At the r²SCAN+rVV10 level, the band of the skeletal bend at C bonded to O, two Ru and W (the 2nd highest in wavenumber of 3 such; one mode per cell) at the reacting site before the step W(CO)5* → W(CO)4* + CO* (earlier: W(CO)6 dissociates at its bond to CO) on pristine Ru(0001) (lateral cell size 1.0 nm²) shows a proportion of the band due to the named motion of 30 %. According to r²SCAN+rVV10, the band of the Si-N stretch of NH2 bonded to Si (mixed with the motion of the slab's own bonds; the lower in wavenumber of 2 such; one mode per cell) at the reacting site after the step N-H* + Hf(NEtMe)4 → N-Hf(NEtMe)3* + HNEtMe on β-Si3N4(0001) with surface densities of 6.0 nm⁻² for NH2 and 6.0 nm⁻² for NH (lateral cell size 1.5 nm²) (remark: the product may have lower forms; less sure, as it couples to atoms that were held) has a proportion of the band due to the named motion of 78 %. At the r²SCAN+rVV10 level, the band of the bend of CH bonded to two C (mixed with the C-C stretch of CH bonded to two C; the 2nd highest in wavenumber of 7 such; one mode per cell) at the reacting site after the step Si-H* + CoCp2 → Si-C5H5* + CoH(C5H5) on (2×1)-reconstructed Si(100) surface with each dimer atom capped by a single H (lateral cell size 1.2 nm²) (remark: the product may have lower forms) shows a proportion of the band due to the named motion of 75 %. At the r²SCAN+rVV10 level, the band of the antisymmetric Mo-Cl stretch of Cl bonded to Mo (mixed with the skeletal bend at Mo bonded to two Cl, N and two O; one mode per cell) at the reacting site after the step O-MoOCl3* + NH3 → O-MoOCl2(NH2)* + HCl (earlier: MoOCl4 binds at O-H and loses Cl as HCl) on α-cristobalite SiO2(101) with 4.9 single silanols per nm² (1.6 nm² cell) (remark: the product may have lower forms; less sure, as it couples to atoms that were held) shows a proportion of the band due to the named motion of 40 %.